First-principles data

We ran r²SCAN on InGa5B2Sb8 (R3m) (-2% uniaxial strain along [11-20]) (remark: without LO-TO splitting) and found that its maximum zone-center phonon frequency (no LO-TO splitting) is 546 cm^-1.
When AgMn2GaTe4 (I-42m, No. 121) is calculated with SevenNet-l3i5 (machine-learned potential) (remark: without LO-TO splitting), the maximum zone-center phonon frequency (no LO-TO splitting) is 191 cm^-1.
When CdAs2 (I4122) (+1.6% uniaxial strain along [001], other dimensions held) is calculated with PET-OMAD-S (machine-learned potential) (remark: without LO-TO splitting), the maximum zone-center phonon frequency (no LO-TO splitting) is 244 cm^-1.
We ran r2SCAN+D3(BJ) on GaAl3P3As (P3m1) (remark: without LO-TO splitting) and found that its maximum zone-center phonon frequency (no LO-TO splitting) is 467 cm^-1.